Co (Fm-3m), kink in the A step (close-packed, with a square microfacet) on the (111) surface, unreconstructed, from the vicinal (9 7 13) surface with kinks 6.1 Å apart and terraces 8.2 Å wide by GGA-PBEsol (remark: the same calculation in r2SCAN+rVV10 missed its lab check) => kink formation energy Ek 182 meV, estimated mean kink–kink distance for noninteracting thermal kinks at T = 25 °C 150 nm, estimated mean kink–kink distance for noninteracting thermal kinks at T = 200 °C 11 nm, estimated mean kink–kink distance for noninteracting thermal kinks at T = 400 °C 3.1 nm